We ran r2SCAN+rVV10 on a single Ag adatom on graphene and found that its distance to the closest C atom at the energetically most favorable site is 2.73 Å, its adatom z coordinate at its ground-state site, with the clean surface's topmost atom at z = 0 is 2.74 Å, its QTAIM (Bader) charge at the minimum-energy site is 0.02 e and its size of the adatom's Hirshfeld spin moment at its lowest-energy binding site is 0.85 Bohr magnetons.